- substitutional Mo at the Ni site of the Σ5 (310)[001] symmetric tilt grain boundary in CsCl-type NiAl, one impurity atom per 0.78 nm²: DFT (PBEsol) (remark: not checked against measurements) solute segregation energy to the energetically preferred site from a substitutional site in bulk NiAl (negative if bound) -1.17 eV